Simulation summary

## rhombohedral Ga5B3P8 (space group R3m)
r2SCAN0 results
computed Eg^dir: 2.587 eV

## monoclinic K2Li2MgZnTe4 (space group Cm)
PBEsol results
hole effective mass (harmonic mean over directions): 0.496 mₑ
shear modulus (VRH average): 14.07 GPa
E_VRH: 35.42 GPa
highest Γ-point phonon frequency of the simulation cell: 351.3 cm⁻¹
alloy formation enthalpy from the P3m1 parent compounds KLiZnTe2 and KLiMgTe2: 2.444 meV per atom
polycrystalline Poisson's ratio ν (Hill average): 0.258

## tetragonal CoPd8 (space group I4/mmm)
PET-OMat-S (machine-learned potential) results
bulk modulus B: 158 GPa

## Si5C3Ge2 (space group I-4m2)
HISS results
mean atomic volume: 13.7 Å3/atom